Measurements on ZnO (P63mc) find an ionisation energy of 7.47 eV (valence band maximum relative to vacuum).
Q: What does HSE03 give for the (110) surface of rock-salt ZnO (Fm-3m) (7.6 Å film)?
A: The ionization energy is 5.8 eV.

Q: What does DFT (PBEsol) give for a germanium atom occupying a tin lattice site (Ge(Sn)) (8-fold site) in Y2Sc4Sn3O2 (I4/mmm) (1 in 9) (remark: doubtful: it relaxed to a cell whose proportions differ from the given one's by over 8%)?
A: The substitution energy is -0.5 eV.

Task: estimate the DFT-LDA result for Mo3As2P (R32).
Answer: density of states within about 0.4 eV of the Fermi level 0.464 states/eV per atom

Q: What does r2SCAN+rVV10 give for Pb3SnS4 (Amm2)?
A: The lattice constant a is 8.415 Å, the lattice constant b is 4.116 Å and the lattice constant c is 11.71 Å.

Task: estimate the vdW-DF-cx result for the (11-20) surface plane of Zr4C3P (R-3m) (5.1 Å film) (remark: doubtful: it includes the strain energy of another functional's geometry).
Answer: surface energy 3.2 J/m2

Q: What does HSE06 hybrid DFT give for Mg4Zn11FeSe8Te8 (P3m1) (remark: doubtful)?
A: The calculated widest gap near the Fermi level is 1.598 eV.

Q: What does DFT-LDA give for the (11-20) surface plane of LaCuS2 (P3m1) (12.1 Å film)?
A: The ionization energy is 4.2 eV.

Q: What does DFT (PBEsol) give for a neutral palladium vacancy defect (v(Pd)) in PdCuSn4 (Fmmm) (24-atom cell)?
A: The density of states within about 0.4 eV of the Fermi level is 0.423 states/eV per atom.